Compound & System & Method & Remark & ¹⁷O QCC (C_Q) [MHz] \\
\hline
a-In-Ga-O (cation ratio In:Ga = 1:5) & O atom (bonded to 3 Ga; 3.17 Å from the defect) at an O vacancy holding one H (charge -1; as H on metal; the missing O was bonded to 3 Ga; nearest metals Ga at 2.0 Å, Ga at 2.2 Å, Ga at 2.2 Å, Ga at 3.4 Å and In at 3.5 Å) & HSE06 on r2SCAN geometries & such values missed their lab check; a learned potential made the glass; it may ionize in a larger cell; metals trap two of the electrons, and in HSE06 such forms are almost never as stable as charge +1 & 5.56 \\